{"compound": "Hf3Si", "system": "(100) film, about 11 Å thick, with Ti for the outermost Hf", "method": "PBEsol", "total magnetic moment per atom [μB per atom]": 0.05}